Simulation summary

formula & symmetry & case & method & remark & result \\
\hline
CrCo2 & Cmcm & +1% biaxial strain in the (001) plane & HSE06 & - & theoretical energy band gap 0.0 eV \\
Zn5In2Se8 & I-4m2 & - & AM05 & doubtful: it includes the strain energy of another functional's geometry & formation energy from the elements -0.6 eV atom⁻¹ \\